Calculated properties

When Au3TaSe2Te2 in Cmm2 (on the lattice of Ag3TaSe2Te2) is calculated with r2SCAN, the computed min. direct gap is 1.409 eV.
When AgZn5 in P4/mmm, tetragonal (using the Au5Ag cell parameters) is calculated with HSE06, the DOS near E_F (about ±0.2 eV) is 0.289 states/eV per atom.
We ran PBEsol on Cs4AuI2Cl in P2/m and found that its ΔH_f is -1.38 eV atom⁻¹.
When Pb7Se6Te in R3m, rhombohedral is calculated with rev-vdW-DF2, the computed E_g is 0.60 eV.
We ran HSE06 on CoAuNa2O4 in Cm, monoclinic (biaxially strained by +1.5% in the (100) plane, cell otherwise fixed) and found that its mean nearest-neighbor separation is 1.987 angstrom, its shortest Na–neighbor distance in the first coordination shell is 2.347 angstrom and its distance from Na to its farthest first-shell neighbor is 2.655 angstrom.
When ZnLiRbF6 in P312, trigonal is calculated with PBEsol, the elastic constant C44 is 12.65 GPa, the Poisson's ratio (Hill) is 0.351, the aggregate compressional wave velocity V_P is 3.459 km/s, the speed of sound (shear waves, polycrystal) is 1.658 km/s and the θ_D from elastic constants is 222.8 K.
We ran OFR2 on ZnPd2Ta in P4/mmm, tetragonal (remark: doubtful) and found that its mean Fermi velocity ⟨v_F⟩ is 5.612 10⁵ m/s.
When CaC2N2Se2 in C2/c, monoclinic (+3.6% uniaxial deformation along [010]) is calculated with r2SCAN+D3(BJ), the strain energy E_s is 2.791 meV per atom and the σ (uniaxial, tension positive) is 1.336 GPa.